Within HSE06, a N(O) center in Ag1 Cd2 Ga1 O4 (space group I-42m, tetragonal) (1/16 substitution) is found to have a D(E) averaged from about 0.4 eV below to about 0.4 eV above EF of 0.093 states/eV per atom.
Within r2SCAN, a Sr(K) center in Cs1 In2 K1 Pb2 (space group P4mm, tetragonal) (1/4 substitution) (remark: doubtful) is found to have a D(E) averaged from about 0.4 eV below to about 0.4 eV above EF of 0.206 states/eV per atom.